Computed values

[DSH] Sr₆ZrSe₈ (Fm3̄m): calculated smallest valence-to-conduction band gap at the same k-point = 3.545 eV
[r2SCAN+rVV10] SnGe2 (Pnnm): atomic volume = 23 Å^3/atom
[HSE] PdAuZn (I4mm): average DOS within approximately ±0.2 eV of the Fermi level = 0.277 states/eV per atom, average band velocity magnitude at E_F = 9.929 10⁵ m/s
[PET-MAD-S 1.6 (machine-learned potential)] ZrTa₂TiB₄ (Pmm2): E_form = -0.9 eV atom⁻¹
[GGA-PBEsol] Rb₂HgO₂ (I4/mmm), (110)-plane biaxial strain: -3%: E(ε) − E(0) = 11.91 meV atom⁻¹, mean in-plane stress σ_∥ (positive = tensile) = -2.717 GPa
[r²SCAN] Ca2Rh3Pt2B4 (Fmmm), on the lattice of Ca2Rh3Co2B4: average DOS within approximately ±0.4 eV of the Fermi level = 0.237 states/eV per atom
[r²SCAN] Sc₃As₂S (Immm), -3% biaxial strain in (100), no Poisson relaxation (remark: doubtful: the average over energy may be far from the value at the Fermi level itself, and can even change the other way): average DOS within approximately ±0.2 eV of the Fermi level = 0.275 states/eV per atom
[HSE] orthorhombic lanthanum yttrium oxide: calculated bandgap = 6.3 eV
[GGA-PBEsol] zinc-blende boron phosphide, +1.5% [001]/[110] shear strain: lowest q = 0 optical phonon frequency ν_opt (minus sign if imaginary) = 802.1 cm^-1, ⟨ε_∞⟩ = 9.342, lattice thermal conductivity at 300 K, averaged over x, y and z = 497.4 W/(m K), average lattice thermal conductivity of the isotopically pure crystal at 300 K = 556.9 W/(m K), directionally averaged long-wavelength refractive index = 3.056; vs measured: unstrained BP (F-43m): refractive index 3.34 (at 458 nm, 298 K, Brewster angle); unstrained BP (zinc-blende, F-43m): electronic permittivity 8.2; unstrained BP (zincblende, F-43m): thermal conductivity 4.6 W/(cm K)
[GGA-PBEsol] BeGePAs (Cc): electron effective mass = 0.31 mₑ
[optB88-vdW] Sc₂Au₃In₂ (R3̄m) (remark: doubtful: it includes the strain energy of another functional's geometry): E_form = -0.6 eV atom⁻¹
[vdW-DF-cx] cesium hexafluoroosmate(V) (R3̄): E_form = -2.3 eV atom⁻¹
[LDA] Ga₃BAsSb₂P (Pm) (remark: without LO-TO splitting): highest phonon wavenumber at q = 0 (without LO–TO splitting) = 648 cm^-1
[HSE] InAlPAs (Pmm2), +1.5% uniaxial strain along [001], other dimensions held: calculated bandgap = 1.5 eV
[GGA-PBEsol] GaSc₂Al₂N₅ (C2): electron effective mass = 1.15 mₑ
[r²SCAN] Cu₂HgGeS₂Te₂ (C2), +2% biaxial strain in (010), no Poisson relaxation: mean NN distance = 2.437 Å, shortest Te–neighbor distance in the first coordination shell = 2.628 Å, maximum distance from Te to its first-shell neighbors = 2.825 Å
[GGA-PBEsol] RbNaMgO₂ (C2/c), (001)-plane biaxial strain: +1.5%: atomic volume = 16 Å^3/atom
[HSE] TiNb₂ (Fd3̄m): average DOS within approximately ±0.2 eV of the Fermi level = 1.725 states/eV per atom
[HSE] B₃P₂Sb (P3m1), (0001)-plane biaxial strain: -0.5%: atomic volume = 13 Å^3/atom
[SCAN] PbHg₂ZnTeS₃ (Pmm2) (remark: doubtful: it includes the strain energy of another functional's geometry): alloy formation enthalpy from the Pmm2 parent compounds PbHg₂ZnTe₄ and PbHg₂ZnS₄ = -1.647 meV atom⁻¹
[r²SCAN] K₂MgH₃F (Immm), (001)-plane biaxial strain: +1%: maximum distance from K to its first-shell neighbors = 2.873 Å, strain perpendicular to the (001) plane = -0.615 %
[PET-OMat-S (machine-learned potential)] Cu₃Sn (Pm3̄m): max. Γ phonon freq. (computed cell) = 202.5 cm^-1
[sX-LDA] rock-salt CdS (Fm-3m), -0.5% uniaxial strain along [110]: calculated bandgap = 0.9 eV; vs measured: unstrained CdS (wurtzite, P63mc): band gap 2.42 eV (at Γ)
[MACE-MPA-0 (machine-learned potential)] SrAuSn (P6₃/mmc): G_VRH = 21.16 GPa, Young's modulus (Voigt–Reuss–Hill average) = 53.67 GPa, c11 = 89.44 GPa, c12 = 41.82 GPa, c13 = 25.88 GPa, c33 = 34.23 GPa
[MS1] MoNi (Pmma), fixed MoIr cell: average DOS within approximately ±0.2 eV of the Fermi level = 0.968 states/eV per atom, average band velocity magnitude at E_F = 2.969 10⁵ m/s
[PET-OMat-S (machine-learned potential)] RbPtO₆I (P312), (112̄0)-plane biaxial strain: -1.6%: E(ε) − E(0) = 2.394 meV atom⁻¹, mean in-plane stress σ_∥ (positive = tensile) = -1.440 GPa
[PET-OMAD-S (machine-learned potential)] CsAlSe₂ (C2/c): compression modulus = 14 GPa
[GGA-PBEsol] CaAgBiO₄ (I4̄): atomic volume = 20 Å^3/atom
[rev-vdW-DF2] Mg₅PdIn (P4/mmm): average DOS within approximately ±0.2 eV of the Fermi level = 0.330 states/eV per atom
[r²SCAN] Pb5Sn3Se8 (R-3m) (remark: without LO-TO splitting): highest phonon wavenumber at q = 0 (without LO–TO splitting) = 152 cm^-1
[PBE0] CsRb2CeCl6 (R3): calculated bandgap = 5.7 eV
[GGA-PBEsol] MnFeInGa (Pmmm): average DOS within approximately ±0.4 eV of the Fermi level = 0.778 states/eV per atom, spin polarization around the Fermi energy = -44.76 %, max. Γ phonon freq. (computed cell) = 270.3 cm^-1, maximum spin magnetic moment on a single atom = 2.794 μB, alloy formation enthalpy from the P4/mmm parent compounds MnFeGa₂ and MnFeIn₂ = 55.91 meV atom⁻¹